| compound | system | functional | remark | mean bond length ⟨r⟩ of the stretching bonds [Å] |
|---|---|---|---|---|
| fully passivated Si(100)-2×1 with one NH2 on each dimer atom along one side of the row and one H on each along the other | band of the Si-N stretch of NH2 bonded to Si (mixed with the motion of the slab's own bonds; one mode per cell) at the reacting site after the step N-H* + MoO2Cl2 → N-MoO2Cl* + HCl, 1.2 nm² surface cell | DFT (PBEsol) | the product may have lower forms | 1.775 |